Computed values

[DFT-r2SCAN] manganese palladium arsenide (MnPd₂As) [Fm-3m]: interband ε2 (3 eV) = 15, interband ε2 (5 eV) = 9.6
[DFT-r2SCAN] ZnTa₄GeC₂ [P-6m2]: reflectance (450 nm) = 43 %, reflectance (550 nm) = 50 %, reflectance (633 nm) = 50 %, reflectance (650 nm) = 52 %
[DFT-r2SCAN] beta-SnAg₈Se₆: field gradient Vzz (Sn) = 2.88 ×10²¹ V/m², field gradient's asymmetry (Sn) = 0.03
[DFT-r2SCAN] intermetallic MgTiPd₁₄ [P4/mmm]: electrons per atom (filled shells, Ti 3d) = 2.6, band centre from the Fermi level (filled shells, Ti 3d) = -2.66 eV, electrons per atom (filled shells, Pd 4d) = 9.3, band centre from the Fermi level (filled shells, Pd 4d) = -2.64 eV
[DFT-r2SCAN] rubidium neptunium tantalum oxide (RbNpTaO₆) [Imma]: energy above hull = 24 meV/atom, cohesive energy = 6.29 eV/atom, density = 6.49 g/cm³, formation energy with spin-orbit coupling = -2.976 eV/atom
[r²SCAN+rVV10] rubidium zinc plutonium telluride (RbZnPuTe₃) [Cmcm]: electron effective mass = 4.30 electron masses
[DFT-r2SCAN] Ba2Ga2Al3 [C2/m]: mean Bader charge (Ba) = 1.18 e, mean Bader charge (Ga) = -1.29 e, mean Bader charge (Al) = 0.07 e
[DFT-r2SCAN] hafnium nickel arsenide (Hf₂NiAs₂) [P6₃/mmc]: reflectance (450 nm) = 45 %, reflectance (550 nm) = 57 %, reflectance (633 nm) = 55 %, reflectance (650 nm) = 54 %